am-InGaZnO4, O atom (bonded to 1 In, 1 Ga and 1 Zn; 1.90 Å from the defect) at interstitial H (charge -1; as a hydroxyl; nearest metals Ga at 2.3 Å, Ga at 2.4 Å, Zn at 2.4 Å, In at 2.6 Å and Zn at 2.7 Å) by LAK on r²SCAN geometries (remark: such values missed their lab check; a learned potential made the glass; it may ionize in a larger cell; metals trap two of the electrons, and in HSE06 such forms are almost never as stable as charge +1; includes a lasting rearrangement of the glass) -> ¹⁷O quadrupole coupling C_Q (eQV_zz/h) 4.14 MHz
amorphous In-Ga mixed oxide with a molar In-to-Ga ratio of 1:1, O atom (bonded to 3 In and 1 Ga; 3.55 Å from the defect) at interstitial H (charge +1; as a hydroxyl; nearest metals Ga at 2.4 Å, In at 2.7 Å, In at 2.8 Å, Ga at 3.1 Å and Ga at 3.3 Å) by r2SCAN (remark: such values missed their lab check; a learned potential made the glass) -> ¹⁷O quadrupole coupling C_Q (eQV_zz/h) -2.44 MHz, EFG asymmetry parameter η 0.45
amorphous In-Ga-Zn oxide (In:Ga:Zn = 4:2:3), O atom (bonded to 2 In, 1 Ga and 1 Zn at 1.96 to 2.14 Å), defect-free, quenched sample 6 by r²SCAN with semicore states (remark: such values missed their lab check; a learned potential made the glass) -> ¹⁷O quadrupole coupling C_Q (eQV_zz/h) 1.83 MHz
amorphous In-Zn oxide (In:Zn = 1:3), O atom (bonded to 1 In and 3 Zn; 2.55 Å from the defect) at an O vacancy holding one H (charge -1; as H on metal; the missing O was bonded to 1 In and 3 Zn; nearest metals Zn at 1.5 Å, Zn at 2.0 Å, Zn at 2.1 Å, In at 2.1 Å and In at 3.5 Å) by HSE06 on r²SCAN geometries (remark: such values missed their lab check; a learned potential made the glass; it may ionize in a larger cell; metals trap two of the electrons, and in HSE06 such forms are almost never as stable as charge +1) -> ¹⁷O quadrupole coupling C_Q (eQV_zz/h) 3.19 MHz
am-Ga2O3, O atom (bonded to 3 Ga; 3.10 Å from the defect) at interstitial H (charge -1; as a hydroxyl; nearest metals Ga at 2.2 Å, Ga at 2.7 Å, Ga at 3.0 Å, Ga at 3.2 Å and Ga at 3.3 Å) by HSE06 on r²SCAN geometries (remark: such values missed their lab check; a learned potential made the glass; metals trap two of the electrons, and in HSE06 such forms are almost never as stable as charge +1; includes a lasting rearrangement of the glass) -> ¹⁷O quadrupole coupling C_Q (eQV_zz/h) 6.43 MHz
amorphous indium gallium zinc oxide with an atomic ratio of In:Ga:Zn = 2:1:2, O atom (bonded to 1 In, 1 Ga and 2 Zn; 3.40 Å from the defect) at an O vacancy (charge 0; the missing O was bonded to 1 In, 1 Ga and 1 Zn; nearest metals Ga at 1.5 Å, Zn at 1.6 Å, In at 2.2 Å, Zn at 3.3 Å and Zn at 3.4 Å) by r2SCAN (remark: such values missed their lab check; a learned potential made the glass) -> ¹⁷O quadrupole coupling C_Q (eQV_zz/h) 1.67 MHz, EFG asymmetry parameter η 0.89
amorphous indium gallium zinc oxide with an atomic ratio of In:Ga:Zn = 2:2:1, O atom (bonded to 2 Ga and 1 Zn; 2.98 Å from the defect) at interstitial H (charge +1; as a hydroxyl; nearest metals Ga at 2.3 Å, Ga at 2.5 Å, Zn at 2.6 Å, In at 2.7 Å and Zn at 3.2 Å) by HSE06 on r²SCAN geometries (remark: such values missed their lab check; a learned potential made the glass) -> ¹⁷O quadrupole coupling C_Q (eQV_zz/h) 6.09 MHz
amorphous In-Ga-Zn oxide (In:Ga:Zn = 5:1:3), O atom (bonded to 2 In and 1 Zn; 3.35 Å from the defect) at an O vacancy holding two H (charge +2; as one H on metal and a hydroxyl; the missing O was bonded to 3 In and 1 Zn; nearest metals In at 2.1 Å, In at 2.1 Å, In at 2.6 Å, Zn at 2.7 Å and In at 3.6 Å) by r2SCAN (remark: such values missed their lab check; a learned potential made the glass; includes a lasting rearrangement of the glass) -> ¹⁷O quadrupole coupling C_Q (eQV_zz/h) 5.21 MHz, EFG asymmetry parameter η 0.59
amorphous indium gallium zinc oxide with an atomic ratio of In:Ga:Zn = 1:3:6, O atom (bonded to 1 In, 1 Ga and 1 Zn at 1.86 to 2.12 Å), pristine, quenched model 1 by HSE06 on r²SCAN geometries (remark: such values missed their lab check; a learned potential made the glass) -> ¹⁷O quadrupole coupling C_Q (eQV_zz/h) 5.33 MHz
amorphous indium gallium zinc oxide with an atomic ratio of In:Ga:Zn = 3:1:2, O atom (bonded to 2 In and 2 Zn at 1.96 to 2.31 Å), pristine, quenched model 1 by r2SCAN (remark: such values missed their lab check; a learned potential made the glass; the sign means little, as η is near 1) -> ¹⁷O quadrupole coupling C_Q (eQV_zz/h) -3.13 MHz, EFG asymmetry parameter η 0.96
amorphous indium gallium zinc oxide with an atomic ratio of In:Ga:Zn = 4:1:1, O atom (bonded to 3 In and 1 Ga; 2.73 Å from the defect) at interstitial H (charge -1; as H on metal; nearest metals Zn at 1.6 Å, In at 1.8 Å, In at 3.0 Å, Ga at 3.2 Å and In at 3.2 Å) by HSE06 on r²SCAN geometries (remark: such values missed their lab check; a learned potential made the glass; usually not the lowest form at this charge) -> ¹⁷O quadrupole coupling C_Q (eQV_zz/h) 2.84 MHz
amorphous indium gallium zinc oxide with an atomic ratio of In:Ga:Zn = 1:3:2, O atom (bonded to 3 Ga at 1.84 to 2.08 Å), pristine, quenched model 7 by r2SCAN (remark: such values missed their lab check; a learned potential made the glass) -> ¹⁷O quadrupole coupling C_Q (eQV_zz/h) 5.10 MHz, EFG asymmetry parameter η 0.39
amorphous Ga-Zn mixed oxide with a molar Ga-to-Zn ratio of 1:1, O atom (neighbours Ga at 1.89 Å (which has 4 O), Ga at 1.94 Å (4 O), Zn at 2.05 Å (5 O), Ga at 2.26 Å (5 O); 3.7 Å from the defect) at an O vacancy holding one H (charge +1; as H on metal; the missing O was bonded to 2 Ga and 2 Zn; nearest metals Zn at 1.6 Å, Zn at 1.9 Å, Ga at 3.1 Å, Zn at 3.1 Å and Ga at 3.2 Å) by LAK on r²SCAN geometries (remark: such values missed their lab check; a learned potential made the glass; includes a lasting rearrangement of the glass) -> ¹⁷O quadrupole coupling C_Q (eQV_zz/h) -3.70 MHz, EFG asymmetry parameter η 0.32
amorphous In-Ga-Zn oxide (In:Ga:Zn = 1:1:4), O atom (bonded to 2 In and 2 Zn at 2.01 to 2.17 Å), defect-free, quenched sample 3 by r2SCAN (remark: such values missed their lab check; a learned potential made the glass) -> ¹⁷O quadrupole coupling C_Q (eQV_zz/h) -3.50 MHz, EFG asymmetry parameter η 0.38
amorphous indium gallium zinc oxide with an atomic ratio of In:Ga:Zn = 1:4:1, O atom (bonded to 2 Ga and 1 Zn at 1.81 to 1.92 Å), pristine, quenched model 2 by r2SCAN (remark: such values missed their lab check; a learned potential made the glass) -> ¹⁷O quadrupole coupling C_Q (eQV_zz/h) 4.83 MHz, EFG asymmetry parameter η 0.53
amorphous In-Ga-Zn oxide (In:Ga:Zn = 10:1:1), O atom (bonded to 4 In; to 3 In without the defect; 3.85 Å from the defect) at interstitial H (charge +1; as a hydroxyl; nearest metals In at 2.5 Å, In at 2.7 Å, Zn at 2.7 Å, In at 2.9 Å and In at 3.1 Å) by LAK on r²SCAN geometries (remark: such values missed their lab check; a learned potential made the glass) -> ¹⁷O quadrupole coupling C_Q (eQV_zz/h) 4.18 MHz